DFT results

* Ta₂Se in No. 129, Fe atom occupying a Ta lattice site (14-fold site), 1 in 16: r2SCAN+D3(BJ) density of electronic states g(E) within roughly 0.4 eV on either side of the Fermi level 0.554 states/eV per atom, spin polarization near the Fermi level 3.37 %, cell spin magnetic moment 3.678 Bohr magnetons, largest single-site spin moment (m_max) 2.795 Bohr magnetons
* Mg2Sc3Ni3 in P63/mcm, neutral Sc-on-Mg antisite, 32-atom cell: r2SCAN+rVV10 density of electronic states g(E) within roughly 0.4 eV on either side of the Fermi level 0.783 states/eV per atom
* VNaCs₂Cl₆ in No. 225, Te atom occupying a Cl lattice site, 8.33% Te: HSE03 density of electronic states g(E) within roughly 0.4 eV on either side of the Fermi level 0.006 states/eV per atom, cell spin magnetic moment 3 Bohr magnetons, largest single-site spin moment (m_max) 1.851 Bohr magnetons
* NiCo₃Ru₂ in No. 6, neutral B in an interstitial position, 36-atom cell: PBEsol density of electronic states g(E) within roughly 0.4 eV on either side of the Fermi level 1.251 states/eV per atom, spin polarization near the Fermi level -10.04 %, cell spin magnetic moment 24.27 Bohr magnetons, largest single-site spin moment (m_max) 1.680 Bohr magnetons
* ordered LaAu₂Ga₁.₅Al₀.₅ in No. 21: HISS density of electronic states g(E) within roughly 0.4 eV on either side of the Fermi level 0.382 states/eV per atom
* SnGaPt₄ in No. 123, Cd atom occupying a Ga lattice site, 1 in 4: PBEsol density of electronic states g(E) within roughly 0.4 eV on either side of the Fermi level 0.385 states/eV per atom
* Zr8CO3 in C2/m, neutral C interstitial, 36-atom cell: r2SCAN density of electronic states g(E) within roughly 0.4 eV on either side of the Fermi level 0.479 states/eV per atom
* H-phase AlTi₂N: rMS-RPBEl density of electronic states g(E) within roughly 0.4 eV on either side of the Fermi level 0.420 states/eV per atom